Simulation summary

r2SCAN+rVV10 shifted to the HSE06 gap gives Cr2 Mg1 Te4 [Fd3̄m] a 589 nm absorption coefficient due to k-conserving transitions of 28 per μm and an ideal solar cell efficiency η (thickness L = 0.5 μm, direct absorption) of 10.1 %.

r2SCAN shifted to the HSE06 gap gives Cu2 Mo1 O4 [Fd3̄m] a 589 nm absorption coefficient due to k-conserving transitions of 9.9 per μm and an ideal solar cell efficiency η (thickness L = 0.5 μm, direct absorption) of 22.9 %.

r2SCAN+rVV10 shifted to the HSE06 gap gives Po1 Rb2 [Fm3̄m] a 589 nm absorption coefficient due to k-conserving transitions of 0.00 per μm and an ideal solar cell efficiency η (thickness L = 0.5 μm, direct absorption) of 13.4 %.

r2SCAN+U shifted to the HSE06 gap gives spinel MnFe2O4 [Fd-3m] a 589 nm absorption coefficient due to k-conserving transitions of 0.51 per μm and an ideal solar cell efficiency η (thickness L = 0.5 μm, direct absorption) of 17.0 %.

r2SCAN+rVV10 shifted to the HSE06 gap predicts that Br6 K2 Tc1 [Fm3̄m] has a 589 nm absorption coefficient due to k-conserving transitions of 0.00 per μm and an ideal solar cell efficiency η (thickness L = 0.5 μm, direct absorption) of 7.1 %.

r2SCAN shifted to the HSE06 gap predicts that Ca2 Hg1 Sn1 [Fm3̄m] has a 589 nm absorption coefficient due to k-conserving transitions of 81 per μm and an ideal solar cell efficiency η (thickness L = 0.5 μm, direct absorption) of 3.1 %.

r2SCAN+rVV10 shifted to the HSE06 gap predicts that Br6 Rb2 Rh1 Tl1 [Fm3̄m] has a 589 nm absorption coefficient due to k-conserving transitions of 13 per μm and an ideal solar cell efficiency η (thickness L = 0.5 μm, direct absorption) of 23.3 %.

r2SCAN shifted to the HSE06 gap predicts that Ge3 P4 [P4̄3m] has a 589 nm absorption coefficient due to k-conserving transitions of 12 per μm and an ideal solar cell efficiency η (thickness L = 0.5 μm, direct absorption) of 19.2 %.